Q: What does DFT (r2SCAN) give for the Ta-Nb-Ni compound Ta₄Nb₃Ni₆ (R3̄m)?
A: The interband imaginary permittivity ε″ at 0.5 eV is 128, the interband imaginary permittivity ε″ at 0.75 eV is 97, the interband imaginary permittivity ε″ at 1 eV is 60, the interband imaginary permittivity ε″ at 1.25 eV is 44, the interband imaginary permittivity ε″ at 1.5 eV is 34 and the interband imaginary permittivity ε″ at 2 eV is 23.

Q: What does DFT (r2SCAN) give for the Ca-Mg-Ag compound Ca₅MgAg₄ (P4/mmm)?
A: The interband imaginary permittivity ε″ at 3 eV is 3.6 and the interband imaginary permittivity ε″ at 5 eV is 2.7.

Q: What does DFT (r2SCAN) give for ScTaP (Pnma)?
A: The interband imaginary permittivity ε″ at 3 eV is 12 and the interband imaginary permittivity ε″ at 5 eV is 9.3.

Task: estimate the r2SCAN+rVV10 result for TaSeS (P3̄m1).
Answer: interband imaginary permittivity ε″ at 0.5 eV 0.38, interband imaginary permittivity ε″ at 0.75 eV 2.1, interband imaginary permittivity ε″ at 1 eV 1.1, interband imaginary permittivity ε″ at 1.25 eV 2.2, interband imaginary permittivity ε″ at 1.5 eV 5.2 and interband imaginary permittivity ε″ at 2 eV 4.7

Task: estimate the DFT (r2SCAN) result for the Co-Pd compound Co₈Pd (I4/mmm).
Answer: interband imaginary permittivity ε″ at 0.5 eV 72, interband imaginary permittivity ε″ at 0.75 eV 44, interband imaginary permittivity ε″ at 1 eV 36, interband imaginary permittivity ε″ at 1.25 eV 28, interband imaginary permittivity ε″ at 1.5 eV 22 and interband imaginary permittivity ε″ at 2 eV 21

Task: estimate the DFT (r2SCAN) result for the Mg-Ni-Zn compound Mg₂NiZn₂ (Ibam).
Answer: interband imaginary permittivity ε″ at 0.5 eV 113, interband imaginary permittivity ε″ at 0.75 eV 103, interband imaginary permittivity ε″ at 1 eV 65, interband imaginary permittivity ε″ at 1.25 eV 40, interband imaginary permittivity ε″ at 1.5 eV 32 and interband imaginary permittivity ε″ at 2 eV 20

Q: What does DFT (r2SCAN) give for hcp Ag (P63/mmc)?
A: The interband imaginary permittivity ε″ at 3 eV is 0.51 and the interband imaginary permittivity ε″ at 5 eV is 3.8.

Task: estimate the DFT (r2SCAN) result for the Y-Mg-In compound Y₆MgIn₅ (Cmmm).
Answer: interband imaginary permittivity ε″ at 3 eV 11 and interband imaginary permittivity ε″ at 5 eV 5.0

Task: estimate the DFT (r2SCAN) result for the Zr-Rh-Ir compound ZrRh₂Ir (P4/mmm).
Answer: interband imaginary permittivity ε″ at 3 eV 21 and interband imaginary permittivity ε″ at 5 eV 11

Q: What does DFT (r2SCAN) give for the Ca-Zn-Al compound Ca₂Zn₃Al₅ (Ibam)?
A: The interband imaginary permittivity ε″ at 0.5 eV is 22, the interband imaginary permittivity ε″ at 0.75 eV is 26, the interband imaginary permittivity ε″ at 1 eV is 21, the interband imaginary permittivity ε″ at 1.25 eV is 16, the interband imaginary permittivity ε″ at 1.5 eV is 25 and the interband imaginary permittivity ε″ at 2 eV is 25.

Q: What does DFT (r2SCAN) give for ScRh2Sb (P4/mmm)?
A: The interband imaginary permittivity ε″ at 3 eV is 13 and the interband imaginary permittivity ε″ at 5 eV is 12.

Q: What does DFT (r2SCAN) give for La6RhIr2Au (R3)?
A: The interband imaginary permittivity ε″ at 0.5 eV is 67, the interband imaginary permittivity ε″ at 0.75 eV is 43, the interband imaginary permittivity ε″ at 1 eV is 34, the interband imaginary permittivity ε″ at 1.25 eV is 27, the interband imaginary permittivity ε″ at 1.5 eV is 20 and the interband imaginary permittivity ε″ at 2 eV is 13.